[r2SCAN+rVV10] freestanding (0001)-oriented film of wurtzite AlN (P63mc, 7 cation layers thick), 2×2 cell, with 3 × (OH⁻ added on the positive face and H⁺ added on the negative face), doped with 1 Sc for Al per 33 Å² cell, dopants in the outermost cation layer at the polarization's negative face (remark: this method missed its lab check): dopant segregation energy referenced to the mid-film site, negative when segregation is favored = 0.132 eV per Sc